Calculated properties

According to DFT (r2SCAN), amorphous silica with a CuZr overlayer (remark: a learned potential made the glass) has an unrelaxed W_sep of 1.898 J m-2.
At the DFT (r2SCAN) level, amorphous silica with a Zr3Ti overlayer (remark: a learned potential made the glass; the effective work function missed its lab check) shows an unrelaxed W_sep of 2.593 J m-2.
According to r2SCAN+rVV10, monolayer tungsten disulfide/iridium ditelluride has an unrelaxed work of adhesion of 0.328 J m-2, an interlayer spacing at the contact of 3.361 Å and a vacuum-level shift ΔE_vac upon sheet adsorption of -0.130 eV.
According to DFT (r2SCAN), Ta3Ir on amorphous SiO2 (remark: a learned potential made the glass) has an unrelaxed W_sep of 2.126 J m-2.
According to DFT (r2SCAN), amorphous silica with a Ta3Mn overlayer (remark: a learned potential made the glass) has an unrelaxed W_sep of 2.644 J m-2.
According to DFT (r2SCAN), amorphous silica with a FeLu overlayer (remark: a learned potential made the glass; the effective work function missed its lab check) has an unrelaxed W_sep of 1.930 J m-2.
According to DFT (r2SCAN), amorphous silica with a Sc3Be overlayer (remark: a learned potential made the glass; the effective work function missed its lab check) has an unrelaxed W_sep of 3.711 J m-2.
At the DFT (r2SCAN) level, amorphous zirconia with a crystalline OsPt overlayer, with 7 O/nm² at the interface (remark: a learned potential made the glass) shows an unrelaxed W_sep of 1.903 J m-2.
According to r2SCAN+rVV10, monolayer titanium trisulfide/iridium ditelluride has an unrelaxed work of adhesion of 0.363 J m-2 and a vacuum-level shift ΔE_vac upon sheet adsorption of 0.051 eV.
At the DFT (r2SCAN) level, amorphous silica with a Ni3La overlayer (remark: a learned potential made the glass) shows an unrelaxed W_sep of 1.477 J m-2.
At the DFT (r2SCAN) level, amorphous silica with an Os3V overlayer (remark: a learned potential made the glass) shows an unrelaxed W_sep of 1.312 J m-2.
According to DFT (r2SCAN), amorphous silica with a Sc3W overlayer (remark: a learned potential made the glass; the effective work function missed its lab check) has an unrelaxed W_sep of 3.379 J m-2.